Simulation summary

* orthorhombic CaYCu2Ga4 (110) surface (space group Amm2, No. 38), t_film = 8.9 Å: DFT-LDA (remark: doubtful: it includes the strain energy of another functional's geometry) surface formation energy 1.58 J m⁻²
* rhombohedral KIrS2 (11-20) surface (space group R3m, No. 160), t_film = 9.2 Å: r²SCAN-L (remark: doubtful: it includes the strain energy of another functional's geometry) surface formation energy 0.90 J m⁻²
* orthorhombic ZnSiO3 (010) surface (space group Pnc2, No. 30), t_film = 3.6 Å: optB88-vdW (remark: doubtful: it includes the strain energy of another functional's geometry) surface formation energy 1.57 J m⁻²
* trigonal Zr2Ni4ZnAl (10-10) surface (space group P-3m1, No. 164), t_film = 7.0 Å: MS-B86bl (remark: doubtful: it includes the strain energy of another functional's geometry) surface formation energy 2.39 J m⁻²
* SrAgBi (space group Pnma), (010) surface, 9.9 Å film: MACE-MPA-0 (machine-learned potential) surface formation energy 0.53 J m⁻²
* monoclinic Pb6S5 (110) surface (space group C2/m, No. 12), t_film = 11.8 Å: DFT-LDA (remark: doubtful: it includes the strain energy of another functional's geometry) surface formation energy 0.42 J m⁻²
* hexagonal La3ZnAl3Si2 (10-10) surface (space group P-62m, No. 189), t_film = 12.5 Å: SevenNet-l3i5 (machine-learned potential) surface formation energy 0.86 J m⁻²
* monoclinic ordered Cd0.6Zn0.4Te (010) surface (space group Cm, No. 8), t_film = 4.5 Å: PET-OMAD-S (machine-learned potential) surface formation energy 0.24 J m⁻²